[r2SCAN+SOC] Al2SeSi in No. 122, electrons: highest power factor over relaxation time (300 K) = 6.7 ×10¹⁰ W/(m K² s), highest power factor over relaxation time (600 K) = 21 ×10¹⁰ W/(m K² s), highest power factor over relaxation time (900 K) = 39 ×10¹⁰ W/(m K² s)
[HSE06+SOC] AcBrO in No. 129, electrons: highest power factor over relaxation time (300 K) = 3.1 ×10¹⁰ W/(m K² s), highest power factor over relaxation time (600 K) = 9.8 ×10¹⁰ W/(m K² s), highest power factor over relaxation time (900 K) = 21 ×10¹⁰ W/(m K² s)
[r2SCAN+SOC] Mg2SeTe in No. 122, holes: highest power factor over relaxation time (300 K) = 10 ×10¹⁰ W/(m K² s), highest power factor over relaxation time (600 K) = 23 ×10¹⁰ W/(m K² s), highest power factor over relaxation time (900 K) = 29 ×10¹⁰ W/(m K² s)
[HSE06+SOC] AsCoHf in No. 62, electrons: highest power factor over relaxation time (300 K) = 5.2 ×10¹⁰ W/(m K² s), highest power factor over relaxation time (600 K) = 12 ×10¹⁰ W/(m K² s), highest power factor over relaxation time (900 K) = 19 ×10¹⁰ W/(m K² s)